First-principles data

| Compound | Space group | Functional | Enthalpy of formation [eV per atom] | expt. |
|---|---|---|---|---|
| Pr2BeSiB6 | Amm2 | GGA-PBE | -0.5 | - |
| orthorhombic BaZn₂(BO₃)₂ | P2₁2₁2₁, No. 19 | r²SCAN | -2.4 | - |
| wurtzite InSb | P63mc | r²SCAN | -0.2 | InSb (zincblende, F-43m): formation enthalpy = -30.5 kJ/mol (300 K) |
| tetragonal Hf₂Co₂SbAs | P-4m2, No. 115 | r²SCAN | -0.7 | - |
| orthorhombic BaCdO₂ | Pnma, No. 62 | HSE | -1.8 | - |
| BaSr5Sn3 | Imm2 | GGA-PBE | -0.6 | - |
| hexagonal LaCuP | P6₃/mmc, No. 194 | r²SCAN | -1.1 | - |
| ScCrZrO5 | Cmc21 | GGA-PBE | -2.9 | - |